First-principles data

[r2SCAN+rVV10] 1L-MoS2 on a Ta2Se electrode: unrelaxed work of separation = 0.361 J/m², spacing = 3.27 Å, work function of the contact = 3.75 eV, change of vacuum level on adding the sheet = 0.638 eV
[r2SCAN+rVV10] 1L-PtS2 on an IrO2(110) electrode: unrelaxed work of separation = 0.470 J/m², spacing = 2.20 Å, work function of the contact = 5.98 eV, change of vacuum level on adding the sheet = -0.239 eV
[r2SCAN+rVV10] monolayer SnO on NbN(100) (remark: the sheet didn't stay whole): unrelaxed work of separation = 1.28 J/m², spacing = 2.80 Å, work function of the contact = 3.16 eV, change of vacuum level on adding the sheet = 0.389 eV
[r2SCAN+rVV10] 1L-WSi2N4 on a Rh(100) electrode: unrelaxed work of separation = 0.593 J/m², spacing = 2.77 Å, work function of the contact = 5.20 eV, change of vacuum level on adding the sheet = -1.31 eV
[r2SCAN+rVV10] 1L-GaTe on a Hf(10-10) electrode (remark: the sheet didn't stay whole): unrelaxed work of separation = 2.92 J/m², spacing = 2.19 Å, work function of the contact = 3.95 eV, change of vacuum level on adding the sheet = 0.744 eV
[r2SCAN+rVV10] 1L-Sb2Te3 on a 1T-TaSe2 electrode: unrelaxed work of separation = 0.293 J/m², spacing = 3.38 Å, work function of the contact = 4.85 eV
[r2SCAN+rVV10] 1L-InSe on a MoSi2(110) electrode: unrelaxed work of separation = 0.758 J/m², spacing = 2.69 Å, work function of the contact = 4.14 eV, change of vacuum level on adding the sheet = 0.232 eV
[r2SCAN+rVV10] 1L-MoSSe (S side down) on an Y(10-10) electrode (remark: the sheet didn't stay whole): unrelaxed work of separation = 2.69 J/m², spacing = 1.88 Å, work function of the contact = 3.49 eV, change of vacuum level on adding the sheet = 0.995 eV
[r2SCAN+rVV10] monolayer Bi2Se3 on RuO2(110): unrelaxed work of separation = 0.393 J/m², spacing = 2.19 Å, work function of the contact = 5.47 eV, change of vacuum level on adding the sheet = -0.110 eV
[r2SCAN+rVV10] 1L-Bi2Te3 on a W(111) electrode (remark: the sheet didn't stay whole): unrelaxed work of separation = 2.67 J/m², spacing = 1.28 Å, work function of the contact = 4.24 eV, change of vacuum level on adding the sheet = 0.239 eV
[r2SCAN+rVV10] monolayer MoTe2 on Sb(01-12): unrelaxed work of separation = 0.387 J/m², spacing = 3.46 Å, work function of the contact = 4.25 eV, change of vacuum level on adding the sheet = 0.0591 eV
[r2SCAN+rVV10] 1L-GaSe on an IrO2(110) electrode: unrelaxed work of separation = 0.416 J/m², spacing = 2.29 Å, work function of the contact = 6.11 eV, change of vacuum level on adding the sheet = -0.479 eV
[r2SCAN+rVV10] 1L-TiS3 on a NbS2 electrode: unrelaxed work of separation = 0.311 J/m², spacing = 3.29 Å, work function of the contact = 6.24 eV, change of vacuum level on adding the sheet = -0.596 eV
[r2SCAN+rVV10] 1L-antimonene on a Bi(01-12) electrode: unrelaxed work of separation = 0.345 J/m², spacing = 3.48 Å, work function of the contact = 4.14 eV, change of vacuum level on adding the sheet = 0.0382 eV
[r2SCAN+rVV10] 1L-MoSSe (S side down) on a NbS2 electrode: unrelaxed work of separation = 0.324 J/m², spacing = 3.19 Å, work function of the contact = 6.30 eV, change of vacuum level on adding the sheet = -1.10 eV
[r2SCAN+rVV10] 1L-MoTe2 on a HfTe2 electrode: unrelaxed work of separation = 0.264 J/m², spacing = 3.76 Å, work function of the contact = 4.88 eV, change of vacuum level on adding the sheet = -0.0978 eV